First-principles data

LiTl₂VO₄ (space group No. 36)
functional: r2SCAN + spin-orbit coupling
valence-band spin splitting: 3 meV
CB spin splitting: 37 meV

Ba2CaAl2Sb4 (space group C2/m)
functional: r2SCAN+rVV10
number of 5p electrons per barium atom in filled states: 6.0
DOS-weighted average of E − E_VBM over occupied Ba 5p states: -14.06 eV
number of 3p electrons per aluminum atom in filled states: 2.0
number of 5s electrons per antimony atom in filled states: 1.6
DOS-weighted average of E − E_VBM over occupied Sb 5s states: -9.05 eV
number of 5p electrons per antimony atom in filled states: 4.3

Zn3AsICl2 (space group Pm)
functional: HSE06
calculated minimum direct energy gap: 2.28 eV
calculated band gap including spin-orbit coupling: 2.26 eV
calculated smallest same-k valence-to-conduction gap with SOC: 2.26 eV

TiTaMo6 (space group Amm2)
functional: r2SCAN
remark: metallic, and in good metals electrons carry most of the heat
Wiedemann–Franz estimate of κe at T = 300 K: 110 W/mK
Pugh's ductility index (B/G): 2.57
longitudinal acoustic velocity: 5.93 km/s
shear wave velocity: 3.00 km/s
average speed of sound: 3.37 km/s
Debye characteristic temperature: 399 K
minimum lattice thermal conductivity: 1.1 W/mK

Sr₂Ir₃Sb₄ (space group No. 69), 121Sb Mössbauer parameters
functional: r2SCAN
antimony isomer shift referenced to InSb: -0.38 mm/s
Sb Mössbauer quadrupole coupling constant e²qQ: 9.24 mm/s
Sb-site Vzz: -21.1 ×10²¹ V/m²
EFG asymmetry parameter η at the Sb site: 0.15

C₃H₅N₃O₄S (space group No. 2)
functional: HSE06
calculated minimum direct energy gap: 6.10 eV
calculated band gap including spin-orbit coupling: 6.06 eV

Li₂Mg₃GeSi (space group No. 160)
functional: r2SCAN shifted to the HSE06 gap
n(E ⊥ c) at 589 nm: 4.82
real part of the refractive index for E ∥ c at 589 nm: 4.64

AgCuCrF6 (space group C2/c)
functional: r2SCAN+U shifted to the HSE06 gap
refractive index (589 nm, 44° from c): 1.57
index of refraction along b at a wavelength of 589 nm: 1.66
n (λ = 589 nm, E at 45° to a): 1.68

Na3Li3CrBr8 (space group C2/m)
functional: r2SCAN+U+rVV10
number of 3d electrons per chromium atom in filled states: 4.6
DOS-weighted average of E − E_VBM over occupied Cr 3d states: -2.11 eV
number of 4p electrons per bromine atom in filled states: 5.7
DOS-weighted average of E − E_VBM over occupied Br 4p states: -3.23 eV

La₆Co₃Te (space group No. 11)
functional: r2SCAN
density of electronic states at εF: 0.68 per eV per atom

Pd₈Au₂Al (space group No. 12)
functional: r2SCAN
volume-specific absorption cross-section σ_abs/V of a small sphere in H₂O (400–700 nm): 18 μm²/μm³
volume-specific absorption cross-section σ_abs/V of a small sphere in H₂O (700–1350 nm): 3.8 μm²/μm³

TlZn₃GaO₆ (space group No. 160)
functional: r2SCAN shifted to the HSE06 gap
calculated absorption onset relative to the band gap: 0.21 eV
threshold energy for direct absorption of 10 per micrometer: 3.53 eV
direct absorption coefficient at 589 nm: 0.71 per μm
ideal solar cell efficiency for a 0.5 μm thick absorber with direct absorption only: 18.1 %